First-principles data

rutile tin dioxide (No. 136), O self-interstitial, charge +1, spin 1/2, about C1 symmetry, nucleus: Sn with 6 O at 1.96 to 2.10 Å, 2.09 Å from the atom with the most spin by HSE06 (remark: the isotropic part lacks core polarization) → principal ¹¹⁹Sn hyperfine coupling constant of smallest magnitude 34.4 MHz, A(¹¹⁹Sn) principal value (middle in magnitude) 42.9 MHz, principal ¹¹⁹Sn hyperfine coupling constant of largest magnitude 44.2 MHz